Q: What does transition-state theory on optB88-vdW//r²SCAN+rVV10 give for hydridodimethylaluminium adsorbed on a full inhibitor layer of aniline (bound by aniline → C6H6N* + ½ H2; 5.4 per nm²), less one molecule per cell, on bare Cu(111) (1.48 nm² cell, gas at 10 Pa) (remark: not checked against measurements; with estimated vibrations)?
A: The common logarithm of the fraction of sites occupied by the intact molecule at equilibrium at 250 °C, disregarding reactions is -6.1.

Q: What does r²SCAN+rVV10 give for the reaction [CH3O]* + Mo(cht)(CO)3 → [CH3O]Mo(cht)(CO)2* + CO (Mo(cht)(CO)3 = tricarbonyl(cycloheptatriene)molybdenum) at a full inhibitor layer of trimethoxy(propyl)silane (bound by Si(nPr)(OMe)3 → SiC5H13O2* + CH3O*; 1.7 per nm²) on bare TiN(100) (1.78 nm² cell) (remark: not checked against measurements; a spectator ligand has slipped on or left its metal; an unconfirmed saddle)?
A: The energy of the transition state with respect to the separated reactants is 0.93 eV and the activation barrier relative to the adsorbed state is 2.01 eV.

Task: estimate the transition-state theory on rev-vdW-DF2//r²SCAN+rVV10 result for the reaction O-H* + Ta(NtBu)(NMe2)3 → O-Ta(NtBu)(NMe2)2* + HNMe2 (Ta(NtBu)(NMe2)3 = (tert-butylimido)tris(dimethylamido)tantalum) at a full inhibitor layer of (dimethylamino)trimethylsilane (bound by SiMe3(NMe2) + H* → SiC3H9* + C2H7N; 2.8 per nm²), less one molecule per cell, on non-crystalline SiO₂ with 4.1 surface OH groups per square nanometer (1.45 nm² slab cell, gas phase at 10 Pa) (remark: not checked against measurements; includes a rearrangement of the surface; one patch of a glass that a learned potential made; the slab has a lower form; with estimated vibrations).
Answer: log10 of net reaction events per site per second at 150 °C, disregarding competing reactions 3.2, log10 of net reaction events per site per second at 250 °C, disregarding competing reactions 1.9 and log10 of net reaction events per site per second at 350 °C, disregarding competing reactions 1.0

Task: estimate the ωB97M-V//r²SCAN+rVV10 result for the reaction HfCl4 → HfCl3* + Cl* at a full inhibitor layer of imidazole (bound by imidazole + OH* → C3H3N2* + H2O; 3.3 per nm²) on non-crystalline HfO₂ with 6.7 surface OH groups per square nanometer (surface cell area 1.19 nm²) (remark: not checked against measurements; from a constrained structure, not a true saddle; one patch of a glass that a learned potential made).
Answer: energy of the transition state with respect to the separated reactants -1.76 eV, activation barrier relative to the adsorbed state 0.57 eV and shift of the transition-state energy by the inhibitor, inhibited less uninhibited surface, each at its best site 0.79 eV

Q: What does rev-vdW-DF2//r²SCAN+rVV10 give for the reaction WOCl4 → WOCl4* (between the inhibitors) at a full inhibitor layer of butanethiol (bound by BuSH → C4H9S* + ½ H2; 6.1 per nm²), less one molecule per cell, on bare W(110) (1.48 nm² cell) (remark: not checked against measurements; a lower path may exist; its electronic state is in doubt; the inhibitors move aside, over an unknown barrier; the reference layer relaxed to a lower form; the top may be a constrained point on the way into the layer)?
A: The energy of the transition state with respect to the separated reactants is -1.29 eV.

Task: estimate the r²SCAN+rVV10 result for an inhibitor layer of butanethiol (bound by BuSH → C4H9S* + ½ H2) on Ru(0001) slab carrying a complete H adlayer in the fcc hollows (surface cell area 1.57 nm²) (remark: this method missed its lab check on layers' densities and losses; this layer may not form).
Answer: coverage-dependent reaction energy per added molecule (0 to 0.6 molecules per nm²) -0.57 eV